Simulation summary

## β-Si3N4, Si_i defect, charge +3, spin 1/2, about Cs symmetry, nucleus: N with 3 Si at 1.74 to 1.76 Å, 1.74 Å from the atom with the most spin
DFT-HSE06 results
Np↑ − Np↓ in the atom's PAW sphere: 0.103 electrons

## HfZrO4 in Pc, V_Hf-V_O complex, polar orthorhombic phase, Hf and Zr in alternate (001) planes, charge -1, spin 1/2, on the O site with 2 Hf and 1 Zr at a mean 2.11 Å, about C1 symmetry, nucleus: O with 2 Zr at 2.10 Å, 1 O at 2.22 Å and 1 Hf at 2.70 Å, with the most spin
DFT-HSE06 results
remark: this charge is never the stable one
Np↑ − Np↓ in the atom's PAW sphere: 0.574 electrons

## m-HfO2, Fe_Hf defect, charge -2, spin 2, about C1 symmetry, nucleus: O with 2 Hf at 1.98 to 2.05 Å and 1 Fe at 2.09 Å, 2.09 Å from the atom with the most spin
DFT-HSE06 results
Np↑ − Np↓ in the atom's PAW sphere: 0.023 electrons

## α-quartz SiO2 in P3221, interstitial Au, charge 0, spin 1/2, about C1 symmetry, nucleus: O with 2 Si at 1.63 to 1.64 Å and 1 Au at 2.33 Å, 2.33 Å from the atom with the most spin
DFT-HSE06 results
remark: this charge is never the stable one
Np↑ − Np↓ in the atom's PAW sphere: 0.027 electrons

## w-AlN, O_N-H_i complex, charge +1, spin 1/2, about Cs symmetry, nucleus: O with 4 Al at 1.93 to 1.98 Å, part of the defect, 2.32 Å from the atom with the most spin
DFT-HSE06 results
remark: this charge is never the stable one
Np↑ − Np↓ in the atom's PAW sphere: 0.019 electrons

## sinoite (Si2N2O), V_N-V_Si complex, charge 0, spin 1/2, about C1 symmetry, nucleus: O with 2 Si at 1.63 Å, 2.62 Å from the atom with the most spin
DFT-HSE06 results
Np↑ − Np↓ in the atom's PAW sphere: 0.036 electrons

## theta-Al2O3, N_O defect, charge 0, spin 1/2, on the O site with 3 Al at a mean 1.79 Å, about Cs symmetry, nucleus: N with 3 Al at 1.82 to 1.91 Å, part of the defect and with the most spin
DFT-HSE06 results
Np↑ − Np↓ in the atom's PAW sphere: 0.545 electrons

## bixbyite In2O3 in Ia-3, Mg on In's site, charge +1, spin 1, on the In site with 6 O at a mean 2.19 Å, about C1 symmetry, nucleus: O with 1 Mg at 2.08 Å and 3 In at 2.19 to 2.32 Å, 3.39 Å from the atom with the most spin
DFT-HSE06 results
remark: a lower, rearranged state exists
Np↑ − Np↓ in the atom's PAW sphere: 0.201 electrons

## HfSiO4 in I4_1/amd, N_O-H_i complex, charge -1, spin 1/2, about C1 symmetry, nucleus: O with 1 Si at 1.61 Å and 2 Hf at 2.21 Å, 2.21 Å from the atom with the most spin
DFT-HSE06 results
remark: this charge is never the stable one
Np↑ − Np↓ in the atom's PAW sphere: -0.001 electrons

## rock-salt MgO, V_Mg-H_i complex, charge 0, spin 1/2, about C4v symmetry, nucleus: O with 5 Mg at 2.14 to 2.23 Å, with the most spin
DFT-HSE06 results
remark: HSE06, which gave the structure, may spread the hole too far
Np↑ − Np↓ in the atom's PAW sphere: 0.621 electrons

## InGaZnO4 in P2/m, Zn_Ga-H_i complex, Ga and Zn ordered in rows, charge +1, spin 1/2, about C1 symmetry, nucleus: O with 1 Zn at 1.97 Å and 3 In at 2.17 to 2.19 Å, 2.88 Å from the atom with the most spin
DFT-HSE06 results
Np↑ − Np↓ in the atom's PAW sphere: 0.046 electrons

## m-ZrO2, Fe_Zr defect, charge +2, spin 3, about C1 symmetry, nucleus: O with 3 Zr at 2.15 to 2.24 Å, 2.94 Å from the atom with the most spin
DFT-HSE06 results
Np↑ − Np↓ in the atom's PAW sphere: 0.648 electrons